Calculated properties

In the lab, Rh2MnSn (Fm-3m) shows a saturation moment per atom of 0.775 μB (L2_1). DFT-r2SCAN predicts that Heusler Rh2MnSn in Fm-3m has a magnetisation of 0.96 T, a size of the spin polarisation at Fermi level of 64 % and a lead of parallel spins over the best other order of 20 meV per magnetic atom.